Calculations on a Si atom (bonded to 1 F at 1.59 Å, 1 O at 1.64 Å and 2 Si at 2.33 to 2.37 Å; bonded to the added F; 0.8 Å into the Si from the interface) at a regular Si-Si bond with added 2 F (charge 0; 1.1 Å into the amorphous SiO2 from the interface) in a stack of SiO2/Si(001) stack with DFT-HSE06 (remark: one small model of the interface; atoms move off their sites) yield a silicon partial atomic charge (IAO scheme, ground state) of 1.12 e.

Calculations on a Si atom (bonded to 3 O at 1.67 to 1.74 Å and 1 Hf at 2.82 Å; 1.3 Å from the defect's centre; 0.7 Å into the amorphous SiO2 from the interface) at an O vacancy (charge 0; 0.6 Å into the amorphous SiO2 from the interface) in a stack of m-phase HfO2(001) on an amorphous SiO2 layer with DFT-HSE06 (remark: one small model of the interface) yield a silicon partial atomic charge (IAO scheme, ground state) of 1.09 e.

Calculations on a Si atom (bonded to 1 H at 1.48 Å and 4 N at 1.79 to 2.08 Å; bonded to the added H; 1.3 Å into the amorphous Si3N4 from the interface at the N face (000-1) of GaN) at interstitial H (charge -1; 1.0 Å into the amorphous Si3N4 from the interface at the N face (000-1) of GaN) in a stack of Si3N4 on the polar faces of GaN with DFT-HSE06 (remark: one small model of the interface) yield a silicon partial atomic charge (IAO scheme, ground state) of 1.22 e.